Task: estimate the r²SCAN result for RuLaSbO$_6$ (#149).
Answer: atomic volume 13.9 Å3/atom

Q: What does r²SCAN+U, with Gd³⁺ and U = 5 eV give for the gadolinium palladium silicide Gd$_3$Pd$_6$Si$_4$ (#65) (U: 5, valence: 3)?
A: The uppermost filled 4f level position calculated with r2SCAN + Hubbard U is -8.0 eV and the bottom of the unoccupied 4f states (r2SCAN+U) is 3.5 eV.

Q: What does PBE+U give for manganese(II) chromate (#63)?
A: The mass density is 3.48 g/cm³.

Task: estimate the r²SCAN+rVV10 result for the rubidium copper indium bromide Rb$_2$CuInBr$_6$ (#87).
Answer: net spin moment 0.00 μB per atom

Task: estimate the r²SCAN result for NiVO$_5$P (#15).
Answer: E$_f$ -2.22 eV atom⁻¹

Q: What does r²SCAN+rVV10 give for the strontium cobalt nitride Sr$_2$CoN$_2$ (#139)?
A: The net spin moment is 0.00 μB per atom.

Q: What does HSE06 give for AgAs$_2$P$_2$Br (#2)?
A: The computed minimum direct band gap is 1.33 eV.

Task: estimate the GGA-PBEsol result for Th3P4-type La$_3$S$_4$.
Answer: mass density 5.67 g/cm³ and density of states at the Fermi energy 0.89 per eV per atom
Measurements on it find a density of 5.44 g/cm³ (x-ray).

Q: What does r²SCAN give for the lithium cobalt nitride Li$_4$CoN$_2$ (#25)?
A: The mass density is 2.29 g/cm³, the energy above the convex hull of competing phases is 175 meV/atom and the atomisation energy per atom is 3.18 eV atom⁻¹.

Q: What does r²SCAN give for gamma′-trinickel aluminide?
A: The mass density is 7.69 g/cm³, the energy above the convex hull of competing phases is -50 meV/atom, the atomisation energy per atom is 4.81 eV atom⁻¹ and the density of states at the Fermi energy is 0.51 per eV per atom.
Experimentally, it has a density of 7.5 g/cm³ and a cohesive energy of 4.62 eV per atom (L1_2).

Task: estimate the r²SCAN result for the rubidium potassium iridium oxide Rb$_2$KIrO$_6$ (#12) (no spin).
Answer: atomic volume 17.3 Å3/atom

Q: What does r²SCAN give for the sodium barium tantalum oxide NaBaTa$_2$O$_6$ (#123)?
A: The E$_f$ is -3.03 eV atom⁻¹.

Task: estimate the PBE+U result for lithium nickelate (#13).
Answer: net spin moment 0.25 μB per atom

Task: estimate the r²SCAN result for RbRu2GeAs (I4mm).
Answer: bulk modulus 40 GPa

Task: estimate the r²SCAN result for the rubidium osmium oxide Rb$_2$OsO$_4$ (#193).
Answer: maximum magnetic moment on an individual atom 0.73 μ_B and saturation magnetic polarisation J$_s$ 0.19 T

Task: estimate the GGA-PBE result for the platinum aluminum silicide Pt$_6$Al$_3$Si (#31) (no spin).
Answer: E$_f$ -0.81 eV atom⁻¹